formula; case; method; remark; result
amorphous In-Zn-O with In:Zn = 5:1; "O atom (bonded to 3 In; 3.81 Å from the defect) at interstitial H (charge +1; as a hydroxyl; nearest metals In at 2.5 Å, In at 2.6 Å, In at 2.7 Å, In at 2.9 Å and In at 3.0 Å)"; DFT (r2SCAN); "such values missed their lab check; a learned potential made the glass"; "nuclear quadrupole coupling constant C_Q of ¹⁷O 4.04 MHz; quadrupolar asymmetry 0.34"
Cl-terminated Si(100)-(2×1) (one Cl per dimer atom); "etch step (*Si)2(*SiCl)SiCl + HCl(g) → (*Si)2SiCl2 + *SiHCl (HCl breaking the Si-Si dimer bond; biaxially strained by -2%), 1.14 nm² cell"; r2SCAN+rVV10; this method missed its lab check on barriers; "activation energy Ea with respect to the adsorbed reactant state 1.80 eV; saddle-point energy relative to the separated-reactant asymptote 1.63 eV; reverse barrier 1.47 eV; overall reaction barrier, taken as the greatest climb from any state to one after it 1.80 eV"